{"compound": "hexagonal WSeTe", "space_group": "P63mc", "method": "rev-vdW-DF2", "volume [Å³ per atom]": 22.9}